La3Ni2O7 in Cmcm / r2SCAN+U / bulk modulus divided by modulus of rigidity 2.37 / P-wave velocity V$_{P}$ 5.87 km s⁻¹ / shear-wave speed c$_{s}$ 3.05 km s⁻¹ / Debye velocity 3.41 km s⁻¹ / Debye temperature 436 K / amorphous limit of the lattice thermal conductivity 1.2 W m⁻¹ K⁻¹
AgCuZnGeTe4 in I-4 / r2SCAN+rVV10 / bulk modulus divided by modulus of rigidity 2.60 / P-wave velocity V$_{P}$ 3.65 km s⁻¹ / shear-wave speed c$_{s}$ 1.84 km s⁻¹ / Debye velocity 2.06 km s⁻¹ / Debye temperature 201 K / amorphous limit of the lattice thermal conductivity 0.44 W m⁻¹ K⁻¹